Ag₂PbHgBr₆ (space group R3, rhombohedral) was studied in r2SCAN+rVV10, where its ab-plane effective electron mass equals 1.4 mₑ and its effective electron mass in the c direction equals 1.2 mₑ.
FrMnAs (space group P4/nmm) was studied in r2SCAN+rVV10, where its ab-plane effective electron mass equals 0.17 mₑ and its effective electron mass in the c direction equals 0.26 mₑ.
Within r2SCAN+rVV10, In₂SnS₅ (space group P1, triclinic) is found to have an electron effective mass at 22° from [11̄1] of 0.25 mₑ, an electron effective mass at 21° from [111̄] of 0.27 mₑ and an electron effective mass at 19° from [11̄1̄] of 0.42 mₑ.
Within r2SCAN+rVV10, Rb₂SnBr₄ (space group Cmmm, orthorhombic) is found to have an effective electron mass in the c direction of 0.31 mₑ, a m_e* along a of 4.6 mₑ and a m_e* along b of 14 mₑ.
Within r2SCAN+rVV10, C₁₂H₁₀N₂O₄S (space group P1̄, triclinic) is found to have a conduction-band effective mass at 4° from the a axis of 16 mₑ and an effective electron mass at 4° to the b* axis of 24 mₑ.
Ti3O5(SO3) (space group P1) was studied in r2SCAN+U, where its electron effective mass m_e* at 20° from the (001) normal equals 2.0 mₑ, its electron effective mass at 12° from [11̄0] equals 3.1 mₑ and its electron effective mass at 16° from [110] equals 7.7 mₑ.
Within r²SCAN, double perovskite Sr₂TmSbO₆ is found to have a m_e* along b of 0.41 mₑ, an effective mass of electrons at an angle of 14° to the normal of the (100) plane of 0.43 mₑ and an electron effective mass along a direction 14° from [001] of 0.44 mₑ.
Within r2SCAN+U, Zn₃Ni₄Sb₂O₁₂ (space group C2/c, monoclinic) is found to have an electron effective mass along [101̄] of 0.31 mₑ, a m_e* along b of 0.31 mₑ and an electron effective mass at 26° from [101] of 0.33 mₑ.
Within r2SCAN+rVV10, Cs3PrAc2Te6 (space group C2/m) is found to have a m_e* along b of 0.45 mₑ, a conduction-band effective mass at 3° from the a axis of 0.46 mₑ and an electron effective mass m_e* at 3° from the (001) normal of 0.63 mₑ.
SrLaMgRuO₆ (space group Pc, monoclinic) was studied in r²SCAN, where its m_e* along b equals 19 mₑ, its conduction-band effective mass at 16° from the a axis equals 21 mₑ and its electron effective mass m_e* at 16° from the (001) normal equals 28 mₑ.
Within r2SCAN+rVV10, C₁₈H₄Cl₄N₄S₄ (space group P1̄, triclinic) is found to have an electron effective mass at 5° from [011] of 0.62 mₑ and an electron effective mass at 23° from [011̄] of 3.6 mₑ.
Within r2SCAN+U, BaMn(PO4)2 (space group P-3) is found to have an ab-plane effective electron mass of 21 mₑ and an effective electron mass in the c direction of 46 mₑ.
Rb3Bi2Cl6F3 (space group P-3m1) was studied in r2SCAN+rVV10, where its ab-plane effective electron mass equals 0.59 mₑ and its effective electron mass in the c direction equals 1.1 mₑ.
Within r2SCAN+rVV10, Na₃Ca₂NpSe₆ (space group C2/m, monoclinic) is found to have a m_e* along a of 1.4 mₑ, a m_e* along b of 19 mₑ and a m_e* (⊥ ab) of 32 mₑ.
Within r²SCAN, Na₂Pd(SeO₄)₂ (space group P1̄, triclinic) is found to have a conduction-band effective mass at 14° from the a axis of 3.4 mₑ and an effective electron mass at 17° to the b* axis of 11 mₑ.
Within r²SCAN, Li₃In₂(PO₄)₃ (space group P2₁/c, monoclinic) is found to have a m_e* along b of 0.55 mₑ, a conduction-band effective mass at 16° from the a axis of 0.57 mₑ and an electron effective mass m_e* at 16° from the (001) normal of 0.60 mₑ.
CdZnIn4O8 (space group R3m) was studied in r²SCAN, where its ab-plane effective electron mass equals 0.20 mₑ and its effective electron mass in the c direction equals 0.21 mₑ.
Within r²SCAN, Rb₂CdPu₃O₁₂ (space group P1, triclinic) is found to have an electron effective mass at 14° from [11̄0] of 2.1 mₑ and an electron effective mass at 15° from [101̄] of 9.1 mₑ.
Na₂DyTmSe₄ (space group P2/m, monoclinic) was studied in r2SCAN+rVV10, where its m_e* along b equals 0.45 mₑ, its conduction-band effective mass at 3° from the a axis equals 0.46 mₑ and its electron effective mass m_e* at 3° from the (001) normal equals 0.69 mₑ.
Within r2SCAN+U, Ni₃Mn₂W(PO₄)₆ (space group P1, triclinic) is found to have an electron effective mass along a direction 22° from [001] of 1.2 mₑ, an electron effective mass at 16° from [110] of 4.1 mₑ and an effective electron mass along a direction 30° from [010] of 6.9 mₑ.
RbBS₂ (space group R3̄c, rhombohedral) was studied in r2SCAN+rVV10, where its ab-plane effective electron mass equals 2.8 mₑ and its effective electron mass in the c direction equals 3.8 mₑ.
Within r2SCAN+U, LiVF4 (space group P21/c) is found to have a conduction-band effective mass at 9° from the a axis of 14 mₑ.
SmHP4O12 (space group P-1) was studied in r²SCAN, where its electron effective mass at 18° from [011] equals 0.58 mₑ and its electron effective mass perpendicular to that direction equals 0.53 mₑ.
AgBiMo₂O₈ (space group I4̄m2, tetragonal) was studied in r²SCAN, where its ab-plane effective electron mass equals 2.4 mₑ and its effective electron mass in the c direction equals 0.71 mₑ.